Calculated properties

Compound; Space group; System; Theory; Remark; Surface energy [J/m²]
InSn2Bi; Pmmn; (001) facet; r2SCAN+rVV10; -; 0.5
TbMo2Al4; I4/mmm; (321) facet; r2SCAN meta-GGA; -; 1.9
Ag8Cd16Ga7AlS32; Cm; (100) facet; r2SCAN meta-GGA; -; 0.4
Ti4ON4; I4/m; (100) facet; r2SCAN+rVV10; -; 1.7
anti-Th3P4-type La4Bi3; -; (100) facet; r2SCAN+rVV10; -; 0.9
Cu2RhO5; C2/c; (31-4) facet; r2SCAN meta-GGA; -; 1.0
HoAu3; Pmmn; (021) facet; r2SCAN meta-GGA; -; 1.0
Bi8Se9; R-3m; (0001) facet; r2SCAN+D4; -; 0.1
SmRh3Si2; P6/mmm; (30-31) facet; r2SCAN meta-GGA; -; 1.9
BaTi6O13; P-1; (100) surface; r2SCAN meta-GGA; -; 0.8
SmInS3; R3c; (0001) facet; r2SCAN+rVV10; -; 0.5
CdSiF6; R-3; (01-12) facet; r2SCAN meta-GGA; -; 0.4
BaCaCu; Cmcm; (010) facet; r2SCAN+rVV10; -; 0.4
Na4CoO3; Cc; (11-2) facet; r2SCAN+rVV10; may be polar; 0.7
HoRuSi2; P21/m; (111) surface; r2SCAN meta-GGA; -; 1.5
Li2GeTe3; Cmc21; (110) facet; r2SCAN+rVV10; -; 0.3
CaAcIn; P63/mmc; (11-24) facet; r2SCAN meta-GGA; -; 0.8
Ba2SnTe3; Pnma; (001) surface; r2SCAN+rVV10; -; 0.3
ZrTa2C3; P-3m1; (01-12) surface; r2SCAN meta-GGA; -; 1.7
Ti3ZnB4; Pmmm; (001) facet; r2SCAN meta-GGA; -; 2.1
Ga31SbO48; P1; (1-11) facet; r2SCAN meta-GGA; -; 1.2
DyMn2Si2; I4/mmm; (105) facet; r2SCAN meta-GGA; -; 1.8
B2 YIn; -; (110) facet; r2SCAN meta-GGA; -; 0.9
perovskite SrIrO3; Pnma; (210) surface; r2SCAN meta-GGA; -; 1.2
RhTe7Se32; P1; (10-1) surface; r2SCAN+rVV10; perhaps lowered by a distortion; 0.2
orthorhombic CaNbO3; -; (210) facet; GGA-PBEsol; -; 1.4
K2Dy4Cu4Se9; C2/m; (001) facet; r2SCAN meta-GGA; -; 0.4
ZnNi15Si8O32; C2/m; (001) surface; r2SCAN+U; -; 1.8
Hf4NiGa; P4/mcc; (310) surface, no spin; GGA-PBEsol; -; 2.1
Ca3AuN; Pnma; (100) facet; r2SCAN meta-GGA; -; 0.8
Ag2MgSiTe4; I-4; (001) facet; r2SCAN meta-GGA; may be polar; 0.4
ScHf3S6; C2/m; (131) facet; GGA-PBEsol; -; 0.6